Calculated properties

orthorhombic Nb1 Zr3 (Pmm2) / HSE06 / computed band gap: 0.0 eV
rhombohedral Hg1 S4 Te1 Zn4 (R3m) / HSEsol+SOC / computed band gap: 0.4 eV
cubic Ag1 Cu1 In1 Zn1 (F-43m) / r2SCAN+SOC / density of states within about 0.2 eV of the Fermi level: 0.176 states/eV per atom
hexagonal Ga4 Mg1 Sr1 (P-6m2) / PBEsol / lowest optical phonon at the zone centre (negative if imaginary): 84.02 cm⁻¹
rhombohedral Ca1 Li1 Pd1 Zn1 (R3m) / vdW-DF / energy of formation: -0.5 eV/atom
tetragonal SiS2 (I-42d), +0.8% biaxial strain in the (001) plane / PET-OMat-S (machine-learned potential) / lowest optical phonon at the zone centre (negative if imaginary): 106.6 cm⁻¹ / mean lattice thermal conductivity at 300 K: 12.01 W/(m K) / lattice thermal conductivity across the c axis at 300 K: 11.59 W/(m K) / lattice thermal conductivity along the c axis at 300 K: 12.85 W/(m K) / mean lattice thermal conductivity at 300 K with a single isotope of each element: 12.18 W/(m K)
rhombohedral Cl6 Cs1 Na2 Sc1 (R3) / PET-OMAD-S (machine-learned potential) (remark: without LO-TO splitting) / top optical phonon: 297 cm-1
tetragonal C3 Si5 (I-42m), +1.5% [001] uniaxial strain / r2SCAN / computed smallest direct gap: 0.493 eV